| Formula | Symmetry | System | Functional | Remark | ΔEf [eV] |
|---|---|---|---|---|---|
| NbTaTiC3 | #10 | V_Ti^0 center, 24-atom host supercell, chemical potentials taken from the elemental phases | MACE-MPA-0 (machine-learned potential) | - | 5.9 |
| GeSb2Se2Te2 | - | V_Se^0 center (6-fold site) in a sheet, 28-atom host supercell, chemical potentials taken from the elemental phases | RPBE | doubtful: it includes the strain energy of another functional's geometry | 1.3 |
| yttrium nickel borocarbide | #139 | V_B^0 center, 30-atom host supercell, chemical potentials taken from the elemental phases | SevenNet-0 (machine-learned potential) | - | 2.3 |
| Hf2ZrBa3O9 | #123 | V_Hf^0 center, 30-atom host supercell, chemical potentials taken from the elemental phases | MACE-MPA-0 (machine-learned potential) | - | 16.1 |
| NiPd2PtSi4 | #6 | V_Pd^0 center (next to 2 Pd, 2 Pt and 6 Si), 32-atom host supercell, chemical potentials taken from the elemental phases | PBE | - | 2.0 |
| NiNbSi | #216 | Ni_Nb^0 center, 24-atom host supercell, chemical potentials taken from the elemental phases | PW91 | - | 0.0 |
| TiNiSi4 | R-3m | neutral Ti-on-Si antisite (7-fold site), 24-atom cell, from the pure elements | PBEsol | - | 1.7 |
| GeSiCSn | #186 | Si_Sn^0 center, 32-atom host supercell, chemical potentials taken from the elemental phases | PET-MAD-S 1.6 (machine-learned potential) | - | 0.1 |
| indium disilicate | #12 | V_O^0 center (site 1 of 3), 33-atom host supercell, chemical potentials taken from the elemental phases | PBEsol | doubtful: it includes the strain energy of another functional's geometry | 5.0 |
| WMoTe4 | P-6m2 | neutral W vacancy, 24-atom cell, from the pure elements | LDA | doubtful: it includes the strain energy of another functional's geometry | 2.7 |
| half-Heusler RuTaSb | - | Ta_i^0 center, 24-atom host supercell, chemical potentials taken from the elemental phases | RPBE | doubtful: it includes the strain energy of another functional's geometry | 3.3 |
| ordered ZnS0.6Se0.4 | #8 | S_Se^0 center (site 1 of 2), 30-atom host supercell, chemical potentials taken from the elemental phases | SevenNet-l3i5 (machine-learned potential) | - | -0.2 |
| Ga2SeS | - | neutral Ga vacancy (next to 1 Ga and 3 Se) in a sheet, 36-atom cell, from the pure elements | SevenNet-l3i5 (machine-learned potential) | - | 2.0 |
| GaInNAs | #160 | V_N^0 center, biaxially strained by -1% in the (0001) plane (ordered-cell indices), supercell of 28 atoms, chemical potentials of the pure elements | PET-MAD-S 1.6 (machine-learned potential) | - | 1.4 |
| PbPdCa | #189 | Ca_Pd^0 center (next to 6 Ca and 3 Pb), 27-atom host supercell, chemical potentials taken from the elemental phases | MACE-MPA-0 (machine-learned potential) | - | 1.8 |
| ZnTlY3P4 | #215 | V_Y^0 center, 36-atom host supercell, chemical potentials taken from the elemental phases | PBE | - | 6.3 |
| InAlP2 | P-4m2 | neutral P-on-Al antisite, 32-atom cell, from the pure elements | PBE | - | 3.0 |
| GaAu5 | #155 | V_Au^0 center (next to 10 Au and 2 Ga), 24-atom cell, Ga-rich growth conditions | PBEsol | - | 0.4 |
| TaSiAs | #129 | Ta_As^0 center, 24-atom host supercell, chemical potentials taken from the elemental phases | MACE-MPA-0 (machine-learned potential) | - | 2.9 |
| silicon carbide | #119 | V_C^0 center, in-plane strain: -1.2% biaxial, plane: (001), cell size: 32 atoms, μ_Si at the Si-rich limit | BLYP | doubtful: it includes the strain energy of another functional's geometry | 3.7 |
| B1 magnesia | - | Li_i^0 center, 54-atom cell, O-rich growth conditions | rVV10 | - | 4.9 |
| TiVO4 | Pc | neutral O interstitial, 36-atom cell, from the pure elements | r²SCAN | doubtful: it includes the strain energy of another functional's geometry | 1.6 |
| YGe2NbO8 | I-4 | neutral O interstitial, 24-atom cell, from the pure elements | MACE-MPA-0 (machine-learned potential) | - | 1.8 |
| α-quartz germania | - | V_Ge^0 center, 27-atom cell, Ge-rich growth conditions | PET-OMat-S+D3(BJ) (machine-learned potential) | - | 11.7 |
| MgCd5S3Te3 | Pm | neutral S vacancy (next to 2 Cd and 2 Mg), 24-atom cell, from the pure elements | MACE-MPA-0 (machine-learned potential) | - | 3.1 |
| ordered Ta0.5Nb0.5Al3 | #12 | V_Al^0 center (next to 8 Al, 3 Nb and 1 Ta), 24-atom host supercell, chemical potentials taken from the elemental phases | PBEsol | - | 2.8 |
| Al6P5N | P31m | neutral P vacancy (site 1 of 2), 36-atom cell, from the pure elements | PBEsol | doubtful | 3.4 |
| VNbTi2O8 | #1 | Nb_Ti^0 center (site 2 of 2), 36-atom host supercell, chemical potentials taken from the elemental phases | LDA | - | 1.2 |
| Co3NiSi4 | R3 | neutral Si vacancy (next to 6 Co, 1 Ni and 6 Si), 32-atom cell, from the pure elements | RPBE | doubtful: it includes the strain energy of another functional's geometry | 1.2 |
| Al4RhRu3 | #229 | Al_Rh^0 center, 32-atom host supercell, chemical potentials taken from the elemental phases | r²SCAN | doubtful | 1.1 |
| LuRbO2 | #166 | V_O^0 center, 28-atom host supercell, chemical potentials taken from the elemental phases | PBE | - | 6.4 |
| AlCu2ScO4 | #10 | V_Sc^0 center, 32-atom host supercell, chemical potentials taken from the elemental phases | PBE | - | 9.6 |